Calculated properties

According to ωB97X-D3(BJ), the gas-phase oxidative addition W(CO)5 + SiH2Cl2 → WH(SiHCl2)(CO)5 (remark: the bond is only partly broken in the product) has an internuclear distance R(Si-H) of the ruptured bond in the reaction product of 1.70 Å, a Mayer's bond order for the ruptured silicon-hydrogen bond in the reaction product of 0.43, a r(W–Si) for the bond formed in the product of 2.55 Å, a Mayer bond order of the new W-Si bond in the product of 0.61, a r(W–H) for the bond formed in the product of 1.78 Å and a Mayer bond order of the new W-H bond in the product of 0.47. At the ωB97X-D3(BJ) level, gaseous SiH2(NHtBu)⁺ (singlet, cation of: (tert-butylamido)dihydridosilicon) shows a center-to-ligand Si-H separation of 1.464 Å, a silicon–nitrogen distance of 1.633 Å, a H–Si–H angle of 122 degrees, a smallest H–Si–N bond angle of 116 degrees and a widest angle at silicon between Si–H and Si–N bonds of 122 degrees. At the B3LYP-D4/C-PCM level, the second transition state in the aqueous oxidation of the Si-H bond of Si(OH)F2-H by HO2⁻ (3 further explicit waters, etchant at 1 mol/L, multistep oxidation; at this point: H-O forms, Si-H breaks, O-O breaks and H transfer) shows a d(Si–H) for the bond to the leaving group of 1.605 Å and an absolute value of the imaginary frequency of 718 cm-1. According to ωB97X-D3(BJ), the gas-phase oxidative-addition TS for Ni(PF3)3 + SiH4 → NiH(SiH3)(PF3)3 (on the S = 1 surface) has a breaking Si–H bond length of 2.11 Å, a Mayer bond order for the Si-H bond being cleaved of 0.21, a Ni···Si separation in the nascent bond of 2.28 Å, a Mayer bond order of the developing nickel–silicon bond of 0.69, a Ni···H separation in the nascent bond of 1.59 Å and a Mayer bond order of the developing nickel–hydrogen bond of 0.58. According to B3LYP-D4/C-PCM, the second transition state in the aqueous cleavage of the Si-H bond of SiH(SiH3)2-H (a cluster model of silicon) by water (helped by ethylenediamine) (3 further explicit waters, etchant at 1 mol/L, associative path; at this point: Si-H breaks and H transfer) has a d(Si–H) for the bond to the leaving group of 1.982 Å and an absolute value of the imaginary frequency of 1141 cm-1. According to B3LYP-D4/C-PCM, the second transition state in the aqueous oxidation of the Si-H bond of Si(OSiH3)3-H (a cluster model of silicon's native oxide) by peracetic acid with HF (3 further explicit waters, etchant at 1 mol/L, its parts already together, multistep oxidation; at this point: H-O forms, Si-H breaks, O-O breaks and 2 H transfers) has a d(Si–H) for the bond to the leaving group of 1.567 Å and an absolute value of the imaginary frequency of 556 cm-1. At the ωB97X-D3(BJ) level, gaseous SiH3(vinyl) (name: vinylsilane) shows a center-to-ligand Si-H separation of 1.485 Å, a center-to-ligand Si-C separation of 1.862 Å, a smallest C–Si–H bond angle of 109 degrees, a widest angle at silicon between Si–C and Si–H bonds of 111 degrees, a narrowest H–Si–H angle of 108 degrees and a ∠(H–Si–H)_max of 109 degrees. According to PBE0-D3(BJ), gaseous SiH2Br2 has an interatomic distance between the central silicon atom and the hydrogen atom of the ligand of 1.475 Å, an interatomic distance between the central silicon atom and the bromine atom of the ligand of 2.205 Å, an intrinsic atomic orbital partial charge on the central silicon of 0.72 e and a net atomic charge of the central silicon atom by Bader partitioning of 2.69 e. According to ωB97X-D3(BJ), the silyl-transfer reaction SiH3N(CH3)2 + SiH2Cl2 → CH3N(CH3)SiH2SiHCl2 + H2 in the gas phase has a reacting Si-H bond length in reactant 1 of 1.49 Å, a MBO(Si–H) for the reacting bond in the first reactant of 0.95, a Hirshfeld charge of Si in the first reactant of 0.34 e, a length of the hydrogen–silicon bond that reacts in the second reactant of 1.47 Å and a Mayer bond index for the H-Si bond that reacts in the second reactant of 0.94. According to PBE0-D3(BJ), gaseous SiH3 has an interatomic distance between the central silicon atom and the hydrogen atom of the ligand of 1.485 Å, an intrinsic atomic orbital partial charge on the central silicon of 0.30 e and a net atomic charge of the central silicon atom by Bader partitioning of 2.00 e. According to ωB97X-D3(BJ), TS(SiH3N(CH3)2 + SiH2Cl2 → CH3N(CH3)SiH2SiHCl2 + H2, gas-phase silylation) (singlet PES) has a Si-H distance (shorter breaking bond) of 1.69 Å, a Si-H Mayer bond order (shorter breaking bond) of 0.48, a Si-H distance (longer breaking bond) of 1.85 Å, a Si-H Mayer bond order (longer breaking bond) of 0.33, a Si–Si distance of the bond being formed of 2.53 Å and a MBO of the forming Si–Si bond of 0.61. According to B3LYP-D4/C-PCM, the first transition state in the aqueous oxidation of the Si-H bond of Si(AsH2)(SiH3)(OH)-H (a cluster model of silicon with arsenic) by H2O2 (3 further explicit waters, etchant at 1 mol/L, multistep oxidation; at this point: Si-O forms and H transfer) has a d(Si–H) for the bond to the leaving group of 1.488 Å, an absolute value of the imaginary frequency of 364 cm-1, an interatomic distance r(Si-O) for the developing bond of 1.988 Å and an attack angle relative to the bond to the leaving group of 85 degrees.